## LiSbS2 (Pna21)
HSE results
theoretical bandgap energy: 1.03 eV

## AgGaI4 (silver gallium iodide) (I-4)
r2SCAN+rVV10 results
theoretical bandgap energy: 2.64 eV

## BaGeSe3 (Cmc21)
r2SCAN+rVV10 results
theoretical bandgap energy: 1.40 eV

## Rh2PdH2 (rhodium palladium hydride) (I-4m2)
r²SCAN results
theoretical bandgap energy: 0.00 eV